Calculated properties

diffusion of the pair of substitutional Al and a vacancy on Si sites along the (011) twin boundary in C54 TiSi2, with a the shortest axis and c the longest
functional: r2SCAN meta-GGA
remark: not checked against measurements
segregation energy referenced to the identical defect in bulk TiSi₂ (negative values favor segregation): -0.44 eV